{"compound": "BeRb2Cs2P2", "space_group": "R-3m", "method": "r2SCAN+D4", "formation energy from the elements [eV/atom]": -0.48}
{"compound": "Ga3TlTe4S4", "space_group": "P1", "method": "hybrid DFT (HSE06)", "formation energy from the elements [eV/atom]": -0.08}
{"compound": "Li3InAl2Se6", "space_group": "I-4", "method": "DFT (LDA)", "remark": "doubtful: it includes the strain energy of another functional's geometry", "formation energy from the elements [eV/atom]": -1.00}
{"compound": "Zr2HfS6", "space_group": "P-31m", "method": "DFT (LDA)", "remark": "doubtful: it includes the strain energy of another functional's geometry", "formation energy from the elements [eV/atom]": -1.69}
{"compound": "TiIrCu4", "space_group": "F-43m", "method": "PET-MAD-S 1.6 (machine-learned potential)", "formation energy from the elements [eV/atom]": -0.21}
{"compound": "NbGaPb2O6", "space_group": "P4/mmm", "method": "r2SCAN+rVV10", "formation energy from the elements [eV/atom]": -2.11}
{"compound": "AgSrI5Br", "space_group": "P1", "method": "DFT-PBEsol", "formation energy from the elements [eV/atom]": -0.89}
{"compound": "BiTlNa2I4Br2", "space_group": "P1", "method": "r2SCAN+SOC", "formation energy from the elements [eV/atom]": -1.11}
{"compound": "PbCdAs2", "space_group": "I-42d", "method": "PET-OMat-S+D3(BJ) (machine-learned potential)", "formation energy from the elements [eV/atom]": 0.12}
{"compound": "V4Zr4SiGe3", "space_group": "I4mm", "method": "DFT-PBEsol", "formation energy from the elements [eV/atom]": -0.76}
{"compound": "Ag4HF3", "space_group": "Pm-3m", "method": "PET-MAD-S 1.6+D3(BJ) (machine-learned potential)", "formation energy from the elements [eV/atom]": -0.70}
{"compound": "CdMgS2", "space_group": "Pc", "method": "optPBE-vdW", "formation energy from the elements [eV/atom]": -1.12}
{"compound": "CoV2", "space_group": "I4/mcm", "method": "RPA@r2SCAN", "formation energy from the elements [eV/atom]": -0.05}
{"compound": "PbIn4P4Se", "space_group": "R3m", "method": "r2SCAN+rVV10", "formation energy from the elements [eV/atom]": -0.29}
{"compound": "AlIn5P6", "space_group": "P-4m2", "method": "revTPSS", "remark": "doubtful: it includes the strain energy of another functional's geometry", "formation energy from the elements [eV/atom]": -0.22}
{"compound": "Bi2AuK4Rb", "space_group": "R-3m", "method": "r2SCAN+D3(BJ)", "remark": "doubtful: it includes the strain energy of another functional's geometry", "formation energy from the elements [eV/atom]": -0.54}